Simulation summary

IrRhNi2Al4, (11-20)-oriented film, ~8 Å thick ({110} of the parent cubic lattice), outermost Al replaced by Ga
functional: r2SCAN
work function φ: 4.93 eV

Zr2PdAl [P4/mmm]
functional: HSE06
density of states within about 0.4 eV of the Fermi energy: 0.601 states/eV per atom

WP2 [C2/m], neutral C interstitial, 36-atom cell
functional: PBEsol
density of states within about 0.4 eV of the Fermi energy: 0.286 states/eV per atom

cubic CaSiO3 perovskite, substitutional lutetium on the calcium site, on 1 of 8 sublattice sites
functional: HSE06
remark: doubtful: it includes the strain energy of another functional's geometry
substitution energy: 2.94 eV

Ca2PdZn3Al4 [P-4m2], neutral Ca vacancy, 30-atom cell
functional: r2SCAN-L
remark: doubtful
density of states within about 0.4 eV of the Fermi energy: 0.484 states/eV per atom

TaRuCo2 [I4/mmm], neutral ruthenium-site vacancy, supercell size: 32 atoms
functional: r2SCAN
density of states within about 0.4 eV of the Fermi energy: 1.054 states/eV per atom

MgZnIn2Si2N6 [P1]
functional: PBEsol
average electronic part of the relative permittivity: 5.648
n_avg (long-wavelength limit, mean over directions): 2.377

BaPd8P2 [C2/m], neutral phosphorus-site vacancy, 33-atom supercell, elemental reference states
functional: r2SCAN
formation enthalpy: 3.01 eV

LaPd4In2 [I4/mmm], (101) surface, 4.4 Å film
functional: r2SCAN
work function φ: 4.36 eV

epsilon-GaSe, substitutional boron on the selenium site (site 1 of 2), on 1 of 16 sublattice sites
functional: BEEF-vdW
remark: doubtful: the moment doesn't fit the electron count, so bands are partly filled on this k-mesh
total spin moment per cell: 0.557 μB
maximum local spin moment: 0.029 μB

MgPbBr4 [P2/m], substitutional antimony on the lead site, on 1 of 4 sublattice sites
functional: DD-r2SCANH
computed HOMO-LUMO gap: 2.379 eV
total spin moment per cell: 1 μB
maximum local spin moment: 0.416 μB

vacancy-ordered double perovskite Rb2PtCl6 [Fm-3m], Cs substituting for Rb, 1 in 8
functional: PBEsol
substitution energy: -0.15 eV